CsTlGa2I8 [P-3] by r2SCAN+rVV10 → nearest-neighbour bond length d(Ga–I) 2.55 Å, nearest-neighbour bond length d(Tl–I) 3.43 Å, nearest-neighbour bond length d(Cs–I) 4.28 Å
K2HfSe3 [Cmcm] by r2SCAN+rVV10 → nearest-neighbour bond length d(Hf–Se) 2.44 Å, nearest-neighbour bond length d(K–Se) 3.28 Å
ZrTl [P4/mmm] by r2SCAN meta-GGA → nearest-neighbour bond length d(Zr–Tl) 3.15 Å
Nb3Mn2Zn [P4/mmm] by r2SCAN meta-GGA → nearest-neighbour bond length d(Nb–Mn) 2.63 Å, nearest-neighbour bond length d(Nb–Zn) 2.80 Å
AuTeBr8 [P-1] by r2SCAN+rVV10 → shortest Br–Br distance 2.35 Å, nearest-neighbour bond length d(Au–Br) 2.43 Å, nearest-neighbour bond length d(Te–Br) 2.51 Å
Ba2PtSi [P21/m] by r2SCAN meta-GGA → nearest-neighbour bond length d(Pt–Si) 2.42 Å, nearest-neighbour bond length d(Ba–Pt) 3.22 Å
Y2InB2 [Cmmm] by r2SCAN meta-GGA → shortest B–B distance 1.68 Å, nearest-neighbour bond length d(Y–B) 2.61 Å, shortest In–In distance 3.20 Å
RbLiGeBr4 [P21/m] by r2SCAN+rVV10 → nearest-neighbour bond length d(Li–Br) 2.41 Å, nearest-neighbour bond length d(Ge–Br) 2.50 Å, nearest-neighbour bond length d(Rb–Br) 3.45 Å
YMg5In6 [Immm] by r2SCAN meta-GGA → nearest-neighbour bond length d(Mg–In) 3.10 Å, nearest-neighbour bond length d(Y–In) 3.20 Å
Hf2RhCu3 [P4mm] by r2SCAN meta-GGA → shortest Cu–Cu distance 2.66 Å, nearest-neighbour bond length d(Hf–Cu) 2.66 Å, nearest-neighbour bond length d(Hf–Rh) 2.71 Å
KAlSiS4 [I-4] by r2SCAN+rVV10 → nearest-neighbour bond length d(Si–S) 2.14 Å, nearest-neighbour bond length d(Al–S) 2.26 Å, nearest-neighbour bond length d(K–S) 3.00 Å
LiEu3SiO4Cl3 [Pmna] by r2SCAN meta-GGA → nearest-neighbour bond length d(Si–O) 1.63 Å, nearest-neighbour bond length d(Li–O) 1.93 Å, nearest-neighbour bond length d(Eu–O) 2.40 Å, nearest-neighbour bond length d(Li–Cl) 2.54 Å
CrFeRh2 [I4/mmm] by r2SCAN meta-GGA → nearest-neighbour bond length d(Cr–Rh) 2.62 Å, nearest-neighbour bond length d(Fe–Rh) 2.62 Å
Y4ZrSi3 [P-31m] by r2SCAN meta-GGA → nearest-neighbour bond length d(Y–Si) 2.91 Å, nearest-neighbour bond length d(Zr–Si) 2.91 Å
WNi6Ag [P4/mmm] by r2SCAN meta-GGA → shortest Ni–Ni distance 2.50 Å, nearest-neighbour bond length d(W–Ni) 2.50 Å, nearest-neighbour bond length d(Ni–Ag) 2.56 Å
Ba2Au6GeSb [C2/m] by r2SCAN meta-GGA → nearest-neighbour bond length d(Au–Ge) 2.58 Å, nearest-neighbour bond length d(Au–Sb) 2.82 Å, nearest-neighbour bond length d(Ba–Au) 3.32 Å
Pd5AgSe [P4/mmm] by r2SCAN meta-GGA → nearest-neighbour bond length d(Pd–Se) 2.53 Å, nearest-neighbour bond length d(Pd–Ag) 2.83 Å
SnAs4Te7 [P-3m1] by r2SCAN+rVV10 → nearest-neighbour bond length d(As–Te) 2.83 Å, nearest-neighbour bond length d(Sn–Te) 3.09 Å
NiInCr4Se8 [F-43m] by r2SCAN meta-GGA → nearest-neighbour bond length d(Ni–Se) 2.40 Å, nearest-neighbour bond length d(Cr–Se) 2.53 Å, nearest-neighbour bond length d(In–Se) 2.56 Å
CaAgZnF6 [P42nm] by r2SCAN meta-GGA → nearest-neighbour bond length d(Zn–F) 1.97 Å, nearest-neighbour bond length d(Ag–F) 2.10 Å, nearest-neighbour bond length d(Ca–F) 2.18 Å
LaMg2PtSn [I4mm] by r2SCAN meta-GGA → nearest-neighbour bond length d(Pt–Sn) 2.68 Å, nearest-neighbour bond length d(Mg–Pt) 2.69 Å, nearest-neighbour bond length d(La–Sn) 3.37 Å
MgHgTe2 [P3m1] by r2SCAN+rVV10 → nearest-neighbour bond length d(Hg–Te) 2.72 Å, nearest-neighbour bond length d(Mg–Te) 2.81 Å
C9H10N4O2S [P-1] by r2SCAN+rVV10 → nearest-neighbour bond length d(H–N) 1.01 Å, nearest-neighbour bond length d(C–H) 1.08 Å, nearest-neighbour bond length d(O–N) 1.23 Å, nearest-neighbour bond length d(C–N) 1.30 Å, shortest C–C distance 1.38 Å, nearest-neighbour bond length d(C–S) 1.68 Å
Mg2HfZrRh4 [P4/mmm] by r2SCAN meta-GGA → nearest-neighbour bond length d(Hf–Rh) 2.74 Å, nearest-neighbour bond length d(Mg–Rh) 2.74 Å, nearest-neighbour bond length d(Zr–Rh) 2.76 Å
Y3RhAg [C2/m] by r2SCAN meta-GGA → shortest Ag–Ag distance 2.67 Å, nearest-neighbour bond length d(Y–Rh) 2.83 Å
Y7Rh20B14 [Fmmm] by r2SCAN meta-GGA → nearest-neighbour bond length d(Rh–B) 2.12 Å, nearest-neighbour bond length d(Y–Rh) 2.99 Å
PbHgTeO6 [P-31c] by r2SCAN meta-GGA → nearest-neighbour bond length d(Te–O) 1.94 Å, nearest-neighbour bond length d(Pb–O) 2.17 Å, nearest-neighbour bond length d(Hg–O) 2.40 Å
TaVAl2 [P4/mmm] by r2SCAN meta-GGA → shortest Al–Al distance 2.74 Å, nearest-neighbour bond length d(Ta–V) 2.74 Å
YTaFe [P4/nmm] by r2SCAN meta-GGA → nearest-neighbour bond length d(Ta–Fe) 2.51 Å, nearest-neighbour bond length d(Y–Fe) 2.83 Å
LiSmP4O12 [C2/c] by r2SCAN meta-GGA → nearest-neighbour bond length d(P–O) 1.49 Å, nearest-neighbour bond length d(Li–O) 1.95 Å, nearest-neighbour bond length d(Sm–O) 2.35 Å
BaSrMgSb2 [Cmc21] by r2SCAN+rVV10 → nearest-neighbour bond length d(Mg–Sb) 2.87 Å, nearest-neighbour bond length d(Sr–Sb) 3.27 Å, nearest-neighbour bond length d(Ba–Sb) 3.50 Å
MgIr2Al [P4/mmm] by r2SCAN meta-GGA → nearest-neighbour bond length d(Ir–Al) 2.62 Å, nearest-neighbour bond length d(Mg–Ir) 2.62 Å